First-principles data

B2 IrAl (110), 8.4 Å slab; MACE-MPA-0 (machine-learned potential); γ_surf 1.90 J/m2
beta-Sn (110) (I41/amd, No. 141), 16.5 Å slab; GGA-PBEsol; γ_surf 0.67 J/m2; vs experimental value: Sn (I41/amd): mean surface energy 0.685 J/m² (in Sn vapour, wire stretching)
TaWMo2 (010) (Cmm2, No. 35), 11.4 Å slab; SevenNet-0 (machine-learned potential); γ_surf 2.45 J/m2
FeTi2S4 (C2/m), (001) surface, 10.0 Å film; GGA-PBE (remark: doubtful); γ_surf 1.46 J/m2
CaFeCoP2 (I-4m2), (100) surface, 5.7 Å film; PET-OMat-S (machine-learned potential); γ_surf 1.49 J/m2
CaB6 (110) (Pm-3m, No. 221), 5.9 Å slab; DFT-LDA (remark: doubtful: it includes the strain energy of another functional's geometry); γ_surf 3.16 J/m2
MgZnO2 (11-20) (P3m1, No. 156), 6.5 Å slab; GGA-PBE (remark: doubtful: it includes the strain energy of another functional's geometry); γ_surf 1.30 J/m2
B2 CoFe (110) (Pm-3m, No. 221), 16.1 Å slab; r²SCAN (remark: doubtful: it includes the strain energy of another functional's geometry); γ_surf 2.68 J/m2
AgZr2 (001) (I4/mmm, No. 139), 12.1 Å slab; EAM (force field); γ_surf 1.96 J/m2
Sn4GeSeTe4 (11-20) (R3m, No. 160), 6.6 Å slab; DFT-LDA (remark: doubtful: it includes the strain energy of another functional's geometry); γ_surf 0.45 J/m2
rock-salt CsCl (Fm-3m), (001) surface, 3.5 Å film; PW91 (remark: doubtful: it includes the strain energy of another functional's geometry); γ_surf 0.10 J/m2
rocksalt AlN (001), 10.1 Å slab; GGA-PBEsol; γ_surf 1.55 J/m2
CoCu2 (311) (Fm-3m, No. 225), 4.9 Å slab; MEAM (force field); γ_surf 0.47 J/m2
RuAl2N3 (Pmmn), (010) surface, 8.3 Å film; GGA-PBEsol; γ_surf 1.41 J/m2
W5Mo (010) (Cmmm, No. 65), 6.8 Å slab; DFT-LDA (remark: doubtful: it includes the strain energy of another functional's geometry); γ_surf 3.85 J/m2
2H-ZnS (10-10), 13.1 Å slab; GGA-PBE (remark: doubtful: it includes the strain energy of another functional's geometry); γ_surf 0.38 J/m2
epsilon-FeSi (001), 4.4 Å slab; r²SCAN; γ_surf 1.97 J/m2
Na2HF (110) (P4/mmm, No. 123), 9.4 Å slab; SevenNet-l3i5+D3(BJ) (machine-learned potential); γ_surf 0.40 J/m2
ZrTi2N3 (010) (Immm, No. 71), 4.4 Å slab; PET-OMat-S (machine-learned potential); γ_surf 1.16 J/m2
chalcopyrite CuAlTe2 (110), 4.2 Å slab; GGA-PBEsol; γ_surf 0.36 J/m2
NbP (110) (I41md, No. 109), 4.7 Å slab; RPBE (remark: doubtful: it includes the strain energy of another functional's geometry); γ_surf 1.84 J/m2
α-WP2 (100), 11.2 Å slab; optB88-vdW (remark: doubtful: it includes the strain energy of another functional's geometry); γ_surf 1.71 J/m2
AlBP2 (11-20) (P3m1, No. 156), 3.5 Å slab; GGA-PBE (remark: doubtful: it includes the strain energy of another functional's geometry); γ_surf 0.45 J/m2
CuBiOTe (100) (P4/nmm, No. 129), 4.0 Å slab; r²SCAN (remark: doubtful: it includes the strain energy of another functional's geometry); γ_surf 0.35 J/m2